Computed values

Fe7Pb [I4/mmm] by HSE06 hybrid DFT (remark: doubtful: it includes the strain energy of another functional's geometry) -> formation energy from the elements 0.1 eV atom⁻¹
SbSc2Se [R-3m] by DFT-LDA -> formation energy from the elements -1.4 eV atom⁻¹
Bi2S4Sr3Te2 [R-3m] by r2SCAN+D3(BJ) -> formation energy from the elements -1.6 eV atom⁻¹
BaCaCdP2 [Cmc2_1] by AM05 (remark: doubtful: it includes the strain energy of another functional's geometry) -> formation energy from the elements -0.9 eV atom⁻¹
Au2Sc3Zr [P4/mmm] by AM05 (remark: doubtful: it includes the strain energy of another functional's geometry) -> formation energy from the elements -0.5 eV atom⁻¹
Al4CoIrNi2 [Amm2] by PET-OMat-S (machine-learned potential) -> formation energy from the elements -0.7 eV atom⁻¹
TaVW2 [Fm-3m] by RPA@r2SCAN -> formation energy from the elements 0.0 eV atom⁻¹
Cu4W [I4/m] by PET-OMat-S (machine-learned potential) -> formation energy from the elements 0.4 eV atom⁻¹
KTlRuF6 [F-43m] by SOGGA11 (remark: doubtful: it includes the strain energy of another functional's geometry) -> formation energy from the elements -1.8 eV atom⁻¹
Mg2YAsO6 [R3] by GGA-PBEsol -> formation energy from the elements -2.5 eV atom⁻¹
GeO4Sc6Sn [C2/m] by r2SCAN+rVV10 (remark: doubtful: it includes the strain energy of another functional's geometry) -> formation energy from the elements -2.3 eV atom⁻¹
MgZrS2 [P63/mmc] by r2SCAN meta-GGA -> formation energy from the elements -1.7 eV atom⁻¹
CuRbSi2 [P4_2/mmc] by AM05 -> formation energy from the elements 0.7 eV atom⁻¹
Cu3TiZr2 [P4/mmm] by SevenNet-l3i5 (machine-learned potential) -> formation energy from the elements -0.1 eV atom⁻¹
Cl3IIn2NaTl [Pm] by GGA-PBEsol -> formation energy from the elements -1.0 eV atom⁻¹
AsLiSr [P6_3/mmc] by PET-OMAD-S (machine-learned potential) -> formation energy from the elements -1.0 eV atom⁻¹
Sb2TeO6 [Aea2] by DFT-LDA (remark: doubtful: it includes the strain energy of another functional's geometry) -> formation energy from the elements -1.5 eV atom⁻¹
ordered Ta0.5Nb0.5Co2 [P-3m1], P-3m1 order with 62% unlike pairs by r2SCAN meta-GGA -> formation energy from the elements -0.1 eV atom⁻¹
LaYGeN2O2 [P3m1] by GGA-PBEsol -> formation energy from the elements -1.8 eV atom⁻¹
AlFe2GaRh2Ti2 [P-4m2] by PET-OMat-S+D3(BJ) (machine-learned potential) -> formation energy from the elements -0.8 eV atom⁻¹
CaO6SZr [P312] by HSE06 hybrid DFT -> formation energy from the elements -2.3 eV atom⁻¹
CSi6V10 [P-31m] by SG4 (remark: doubtful: it includes the strain energy of another functional's geometry) -> formation energy from the elements -0.8 eV atom⁻¹
Ge2H12Al2N2 [P21/c] by rVV10 -> formation energy from the elements -0.1 eV atom⁻¹
CdS2Se3Zn4 [Imm2] by DFT-LDA -> formation energy from the elements -0.7 eV atom⁻¹
Fe2NS3 [C2/m], C2/m order with 0% unlike pairs by GGA-PBEsol -> formation energy from the elements -0.3 eV atom⁻¹
Ga2Te3 (gallium(III) telluride) [I4_1md] by GGA-PBEsol -> formation energy from the elements -0.3 eV atom⁻¹ [lab value: Ga2Te3 (α, F-43m): formation enthalpy = -239 kJ/mol, or -0.495 eV/atom]
Ag2P2Se7 [C2/m] by HSE06 hybrid DFT (remark: doubtful: it includes the strain energy of another functional's geometry) -> formation energy from the elements 0.2 eV atom⁻¹
GeIrF6 [P-3] by GGA-PBEsol -> formation energy from the elements -1.7 eV atom⁻¹
CsRbCu2H4 [F-43m] by r2SCAN-L -> formation energy from the elements -0.1 eV atom⁻¹
MgCu2SiTe3S [Pc] by PBEsol+D3(BJ) -> formation energy from the elements -0.3 eV atom⁻¹
GeInS3 [C2/m] by PET-OMat-S+D3(BJ) (machine-learned potential) -> formation energy from the elements -0.5 eV atom⁻¹
LaY4 [I4/m] by MS-PBEl -> formation energy from the elements 0.0 eV atom⁻¹